At the PET-MAD-S 1.6 (machine-learned potential) level, B2CS in R3m (-1.2% biaxial strain in the (11-20) plane) shows an average volume per atom of 8.9 Å3/atom.